{"compound": "calcium indate", "space_group": "Cmcm, No. 63", "method": "PBEsol", "elastic Debye temperature [K]": 462.4}
{"compound": "Ba4O3F2", "space_group": "C2/m, No. 12", "method": "PBEsol", "elastic Debye temperature [K]": 230.4}
{"compound": "Cd7HgTe8", "space_group": "P3m1, No. 156", "method": "PBEsol", "elastic Debye temperature [K]": 154.6}
{"compound": "CoAuSn2", "space_group": "P-3m1", "method": "PBEsol", "elastic Debye temperature [K]": 263.8}
{"compound": "Ru3RhAl4", "space_group": "Pmmm, No. 47", "method": "PBEsol", "elastic Debye temperature [K]": 529.9}
{"compound": "Na2In2OSe3", "space_group": "C2, No. 5", "method": "HSE06", "elastic Debye temperature [K]": 179.8}
{"compound": "Y6N3S2O", "space_group": "C2/m, No. 12", "method": "PBEsol", "elastic Debye temperature [K]": 517.8}
{"compound": "Cs2MgI2Cl2", "space_group": "I4/mmm", "method": "PET-OMAD-S (machine-learned potential)", "elastic Debye temperature [K]": 116.9}
{"compound": "Sc3SbGa4O12", "space_group": "P2, No. 3", "method": "MACE-MPA-0+D3(BJ) (machine-learned potential)", "elastic Debye temperature [K]": 468.8}
{"compound": "strontium tetrasulfide", "space_group": "C2/c, No. 15", "method": "PBEsol", "elastic Debye temperature [K]": 194.9}
{"compound": "MgGa2GeN4", "space_group": "I-42m, No. 121", "method": "r²SCAN", "elastic Debye temperature [K]": 642.5}
{"compound": "LiThNS", "space_group": "R-3m", "method": "PBEsol", "elastic Debye temperature [K]": 348.1}